* K₂PtSe₂ [Immm]: PBE (remark: doubtful) hole conductivity effective mass (directional harmonic mean) 1.713 m₀
* ordered Zn₀.₅Cd₀.₅Te [P3m1], superlattice period 1 + 1: GLLB-SC hole conductivity effective mass (directional harmonic mean) 0.220 m₀
* ordered In₀.₂₅Al₀.₇₅As [Amm2]: PBEsol hole conductivity effective mass (directional harmonic mean) 0.178 m₀
* ordered BeI₀.₅Br₁.₅ [Cm]: LDA hole conductivity effective mass (directional harmonic mean) 2.563 m₀
* CuAu-type Ga₀.₅In₀.₅P: MS2 hole conductivity effective mass (directional harmonic mean) 0.203 m₀
* Mo₂TeSSe₂ [R3m], superlattice period 1 + 1: LDA (VWN) hole conductivity effective mass (directional harmonic mean) 0.896 m₀
* BaSrZnMoO6 [R-3m], 2 + 2 superlattice: LDA (remark: doubtful) hole conductivity effective mass (directional harmonic mean) 0.709 m₀
* Bi2ScAlO6 [R3], 1 + 1 superlattice: LAK (remark: doubtful) hole conductivity effective mass (directional harmonic mean) 2.005 m₀